With DFT-PBE, we obtain for the (001) surface plane of In$_{2}$WO$_{6}$ (P4$_{2}$/mnm) (9.6-Å-thick slab) a specific surface energy of 1.1 J/m².
With r2SCAN+D3(BJ), we obtain for the (100) surface of stishovite (SiO2) (P42/mnm) (12.7 Å film) (remark: doubtful: it includes the strain energy of another functional's geometry) a specific surface energy of 1.7 J/m². Experiment gives SiO2 (phase not stated) a mean surface energy of 0.287 J/m².